Simulation summary

- Al2BAs3 (I-4m2, no. 119), ε_biax = -0.75% in the (001) plane: DSH calculated band gap 1.6 eV